Computed values

| compound | case | theory | remark | vacuum level offset between the modified and unmodified surfaces (modified minus unmodified), referenced to the bulk-like region of the slab [eV] |
|---|---|---|---|---|
| initially bare amorphous HfO2, after adsorbing 5.0 HBr per nm² | 1.20 nm² cell | rev-vdW-DF2//r2SCAN+rVV10 | a rebuilt layer, which a real surface needn't reach; one patch of a glass that a learned potential made | 0.77 |